{"compound": "C14H10N4O4", "space_group": "P-1", "system": "at 1.5 GPa", "method": "r2SCAN+D3(BJ)", "electron effective mass m* [m0]": 2.96}
{"compound": "Ni4Sn3In", "space_group": "Cm, no. 8", "method": "SevenNet-0 (machine-learned potential)", "bulk elastic modulus [GPa]": 107}
{"compound": "DyCsSe2", "space_group": "R-3m, no. 166", "system": "on the lattice of DyTlSe2", "method": "DFT-PBEsol", "remark": "doubtful", "average DOS within approximately ±0.2 eV of the Fermi level [states/eV per atom]": 1.493}
{"compound": "Mg4ZnGa", "space_group": "P4/mmm, no. 123", "method": "r2SCAN+D4", "average DOS within approximately ±0.2 eV of the Fermi level [states/eV per atom]": 0.335}
{"compound": "MnCoNi6", "space_group": "Pmm2, no. 25", "method": "DFT-PBEsol", "formation energy from the elements [eV/atom]": 0.0}
{"compound": "Mg3Ni3P4", "space_group": "P-43m", "method": "MACE-MPA-0 (machine-learned potential)", "bulk elastic modulus [GPa]": 93}
{"compound": "Ge6SSe3Te2", "space_group": "P3m1", "method": "PET-MAD-S 1.6 (machine-learned potential)", "remark": "without LO-TO splitting", "highest optical phonon frequency at Γ [cm⁻¹]": 252}
{"compound": "ZrSn2S4Se2", "space_group": "Cm, no. 8", "system": "+0.8% uniaxial strain along [010]", "method": "rev-vdW-DF2", "V/N [Å³ per atom]": 24}
{"compound": "CsGeS3", "space_group": "P-1, no. 2", "method": "SCAN+rVV10", "remark": "doubtful: it includes the strain energy of another functional's geometry", "formation energy from the elements [eV/atom]": -0.8}
{"compound": "SrCrO2", "space_group": "P4/mmm, no. 123", "method": "v2-sregTM", "remark": "not the ground state", "total magnetic moment per atom [μ_B/atom]": 0.7}
{"compound": "PbZn4Se5", "space_group": "I4/mmm, no. 139", "method": "hybrid DFT (HSE06)", "theoretical energy band gap [eV]": 0.0}
{"compound": "C6H8B2Te4", "space_group": "P-1, no. 2", "method": "HSE06+D3", "cell length a [Å]": 4.756, "b-axis length [Å]": 7.018, "lattice parameter c [Å]": 11.04, "crystallographic density Dx [g/cc]": 2.877, "average nearest-neighbor distance ⟨dNN⟩ [Å]": 1.394, "minimum first-shell distance around Te [Å]": 1.661}
{"compound": "Sr2CaGa2As4", "space_group": "C2/m", "system": "-3.6% biaxial strain in the (001) plane", "method": "DFT (r2SCAN)", "remark": "doubtful: the gap is so narrow that the bands may be crossed or inverted", "theoretical energy band gap [eV]": 0.1}
{"compound": "MnGa2Al6", "space_group": "P-62m, no. 189", "system": "-2% uniaxial strain along [0001]", "method": "DFT (r2SCAN)", "V/N [Å³ per atom]": 15}
{"compound": "Bi4Se3", "space_group": "C2/m", "method": "DFT (r2SCAN)", "bulk elastic modulus [GPa]": 23}
{"compound": "Hf2Ti2NbN5", "space_group": "R-3m, no. 166", "method": "DFT-PBEsol", "min. optical phonon freq. at Γ (imag. as negative) [cm⁻¹]": 88.32}
{"compound": "Mg3HgN2O", "space_group": "P4/mmm, no. 123", "method": "hybrid DFT (HSE06)", "formation energy from the elements [eV/atom]": -0.9}
{"compound": "FeNiCl6", "space_group": "P-31m, no. 162", "method": "rev-vdW-DF2", "remark": "doubtful", "formation energy from the elements [eV/atom]": -0.7}
{"compound": "Ru3PtNi2", "space_group": "Pmma, no. 51", "method": "DFT (LDA)", "theoretical energy band gap [eV]": 0.0}
{"compound": "Sc3As2Se", "space_group": "P-3m1, no. 164", "system": "+0.5% uniaxial strain along [11-20]", "method": "PET-OMat-S (machine-learned potential)", "energy difference ΔE with respect to the unstrained lattice [meV/atom]": 0.169, "uniaxial stress (tension positive) [GPa]": 0.540}
{"compound": "C17H22B10", "space_group": "P-1, no. 2", "system": "at 1 GPa", "method": "DD-RSH-CAM", "theoretical direct band gap [eV]": 3.698}
{"compound": "Zr2TiSe3Te3", "space_group": "P3m1, no. 156", "method": "r2SCAN+rVV10", "cell length a [Å]": 3.818, "lattice parameter c [Å]": 19.43, "crystallographic density Dx [g/cc]": 5.757, "average nearest-neighbor distance ⟨dNN⟩ [Å]": 2.743}
{"compound": "FeSb2O6", "space_group": "P312", "method": "DFT-PBEsol", "total magnetic moment per atom [μ_B/atom]": 0.5}
{"compound": "CoAl2SO8", "space_group": "Cmmm, no. 65", "system": "-1.6% biaxial strain in the (001) plane", "method": "DFT-PBEsol", "average DOS within approximately ±0.4 eV of the Fermi level [states/eV per atom]": 0.224, "spin polarisation near the Fermi level [%]": -60.32, "largest on-site spin moment [Bohr magnetons]": 0.671, "average in-plane stress (tensile positive) [GPa]": -7.364}
{"compound": "Nb2SbO7F", "space_group": "Cmmm", "system": "-1.5% biaxial strain in the (001) plane", "method": "SevenNet-l3i5 (machine-learned potential)", "energy difference ΔE with respect to the unstrained lattice [meV/atom]": 9.758, "average in-plane stress (tensile positive) [GPa]": -8.725}
{"compound": "Mo4VN4", "space_group": "I4/m, no. 87", "method": "RPA@r2SCAN", "formation energy from the elements [eV/atom]": -0.4}
{"compound": "InGaWO6", "space_group": "P-31c", "method": "DFT (LDA)", "theoretical direct band gap [eV]": 2.753}
{"compound": "Ti5In", "space_group": "Cmmm", "system": "-0.75% uniaxial strain along [010]", "method": "DFT-PBEsol", "V/N [Å³ per atom]": 17}
{"compound": "V4SeS3Te4", "space_group": "Cm, no. 8", "method": "rev-vdW-DF2", "total magnetic moment per atom [μ_B/atom]": 0.2}
{"compound": "Ti6CoGa2", "space_group": "P-62m, no. 189", "method": "DFT (LDA)", "theoretical energy band gap [eV]": 0.0}
{"compound": "C6H16CoN10O8", "space_group": "P-1, no. 2", "system": "+3.6% biaxial strain in the (001) plane", "method": "r2SCAN0", "total magnetic moment per atom [μ_B/atom]": 0.1}
{"compound": "PbMg2Se2Te", "space_group": "Immm", "system": "+1.5% uniaxial strain along [001]", "method": "hybrid DFT (HSE06)", "V/N [Å³ per atom]": 26}